formula & symmetry & functional & remark & ω$_{max}$(Γ) [cm^-1] \\
\hline
cubic RbPbBr$_3$ & Pm$\bar{3}$m & DFT (PBEsol) & without LO-TO splitting & 105 \\